DFT results

HSE06 hybrid DFT gives a complex of manganese incorporated on the gallium sublattice and calcium incorporated on the gallium sublattice (Mn_Ga–Ca_Ga) in wurtzite GaN (charge +1, spin 1, about Cs symmetry, nucleus: Mn with 4 N at 1.73 to 1.83 Å, part of the defect and with the most spin) (remark: transition-metal guests' couplings missed their lab check; the orbital term is left out, and may be large) a ⁵⁵Mn isotropic hyperfine coupling constant of -71.0 MHz and a dipolar part T of the ⁵⁵Mn hyperfine interaction (A∥ = a_iso + 2T) of 14.9 MHz.

DD-PBE0 on HSE06 geometries predicts that manganese incorporated on the tin sublattice (Mn_Sn) in tetragonal rutile SnO2 (charge 0, spin 3/2, about D2h symmetry, nucleus: Mn with 6 O at 1.94 to 1.96 Å, part of the defect and with the most spin) (remark: transition-metal guests' couplings missed their lab check; the orbital term is left out, and may be large) has a ⁵⁵Mn isotropic hyperfine coupling constant of -129 MHz and a dipolar part T of the ⁵⁵Mn hyperfine interaction (A∥ = a_iso + 2T) of 5.04 MHz.